compound & symmetry & system & functional & remark & formation energy [eV atom⁻¹] \\
\hline
PtSbTe & Pmn21 & - & vdW-DF-cx & - & -0.27 \\
Pt$_3$Ge$_2$ & Cmcm & - & HSE & - & -0.57 \\
Rb2CsKAg4Te4 & C2/m & - & HSE & - & -0.77 \\
TeAsI & P3m1 & - & vdW-DF3-opt1 & - & -0.29 \\
VMoGe$_4$ & C2/m & - & GAM & - & -0.38 \\
Rb2Li2OBr2 & I4/mmm & - & BLYP+D3 & - & -1.94 \\
ZrNbAlC & P-6m2 & - & r²SCAN & - & -0.70 \\
CsIBr$_2$ (cesium dibromoiodate(I)) & R$\bar{3}$m & - & GGA-PBEsol & - & -1.19 \\
BaRh$_2$Cd & R$\bar{3}$m & - & PET-OMat-S (machine-learned potential) & - & -0.15 \\
Ca$_2$AuSn & P4/mmm & - & BLYP & doubtful: it includes the strain energy of another functional's geometry & -0.78 \\
PdCd2 & P-3m1 & - & r²SCAN & - & -0.20 \\
KAgGa$_2$S$_4$ & I$\bar{4}$2m & - & GGA-PBEsol & - & -0.66 \\
K$_2$CdBr$_2$Cl$_2$ & C2/m & - & HSE & - & -1.63 \\
Cd$_2$BeSSe$_2$ & P3m1 & - & LAK & doubtful: it includes the strain energy of another functional's geometry & -0.79 \\
LiAlS$_2$ (lithium aluminum disulfide) & P$\bar{4}$m2 & - & r²SCAN+D3(BJ) & - & -1.52 \\
Y$_2$Cu$_6$B & Fm$\bar{3}$m & - & r²SCAN+rVV10 & - & 0.04 \\
NbMoN2 & Pnnm & - & RPA@r²SCAN & doubtful: it includes the strain energy of another functional's geometry & -0.75 \\
SrCaPI & R3m & - & GGA-PBEsol & - & -1.51 \\
Y$_2$ScCu$_3$ & P4/mmm & - & HSE & - & -0.25 \\
CsNaOsO$_4$ & I$\bar{4}$ & - & r²SCAN+D3(BJ)-ATM & doubtful: it includes the strain energy of another functional's geometry & -1.46 \\
Li$_3$TaS$_4$ & P$\bar{4}$3m & - & PET-OMat-S (machine-learned potential) & - & -1.20 \\
Ga$_4$AlP$_4$As & I$\bar{4}$m2 & - & r²SCAN+rVV10 & - & -0.54 \\
Cu$_2$ScAlO$_4$ & R$\bar{3}$m & 2 + 2 superlattice & r²SCAN & - & -2.40 \\
Mg$_4$AsPN$_6$ & Cm & - & DFT-LDA & - & -1.01 \\
CaZn$_2$Sn & Fm$\bar{3}$m & - & HSE & - & -0.18 \\
ZnTl2SnP4 & I-42m & - & DFT-LDA & doubtful: it includes the strain energy of another functional's geometry & 0.02 \\
Cu$_4$Ag$_4$Ge & I4/mmm & - & vdW-DF-cx & - & 0.12 \\
Sc$_2$GeTe & R$\bar{3}$m & - & GGA-PBEsol & - & -1.07 \\
Hf$_2$TiAlC$_4$ & Pmmm & - & DFT-LDA & - & -0.48 \\
Mg3Au4Al & P4/mmm & - & r²SCAN+D3(BJ)-ATM+SOC & - & -0.56 \\
KAgTe & P-62m & - & SevenNet-l3i5 (machine-learned potential) & - & -0.59 \\
Nb$_3$Ge (triniobium germanide) & Pm$\bar{3}$m & - & r²SCAN & - & -0.25 \\